{"compound": "wurtzite GaN", "space_group": "P6_3mc", "system": "molybdenum in an interstitial position (Mo_i), charge +2, spin 1, about Cs symmetry, nucleus: Ga with 3 N at 1.81 to 2.07 Å, 1 Mo at 2.31 Å and 1 Ga at 2.73 Å, 2.31 Å from the atom with the most spin", "method": "HSE06", "remark": "the isotropic part lacks core polarization", "Fermi contact term for ⁶⁹Ga [MHz]": -109, "⁶⁹Ga anisotropic hyperfine parameter b (A∥ = a + 2b) [MHz]": -1.56}
{"compound": "the aqueous cleavage of the Si-C bond of Si(OSiH3)2(OH)-CH3 (a cluster model of a low-k organosilicate) by HF with H3O⁺", "system": "3 further explicit waters, etchant at 1 mol/L, its parts already together, associative path", "method": "ωB97M-V/C-PCM//B3LYP-D4", "remark": "this method missed its lab check; the change with temperature is unreliable", "log10 of the pseudo-first-order Eyring rate constant per bond in s⁻¹ at 80 °C and 1 mol/L preassociated etchant": -13.1}
{"compound": "bare monoclinic-phase HfO2 (001) substrate", "system": "C atom (bonded to O and Co, and to O of the surface; one of 2 alike) of intact adsorbed CoCp(CO)2, coverage 0.95 per nm²", "method": "r2SCAN+rVV10", "remark": "the surface is metastable, as it has a lower form; a bond of the surface opens", "d_C-O [Å]": 1.28, "d_C-Co [Å]": 1.85, "carbon–oxygen bond distance to the surface [Å]": 1.34, "height along the surface normal, measured from the adsorbate-free slab's topmost heavy atom [Å]": 0.5}
{"compound": "otherwise adsorbate-free AlAs(110)", "system": "reaction CH3* → CH2* + H* (decomposition of an adsorbed fragment; the group's H moves to a surface Al atom that is two bonds from its site, and its C atom bonds to a surface As atom that is bonded to its site) at two bonded surface atoms (Al-CH3 and As-H), 1.36 nm² cell", "method": "transition-state theory on HSE06-D3(BJ)//r2SCAN+rVV10", "remark": "r2SCAN+rVV10 missed its lab check on barriers", "log10 of the first-order rate constant for barrier crossing in 1/s at 400 °C": -10.4, "log10 of the first-order rate constant for barrier crossing in 1/s at 550 °C": -6.2, "log10 of the first-order rate constant for barrier crossing in 1/s at 700 °C": -3.3}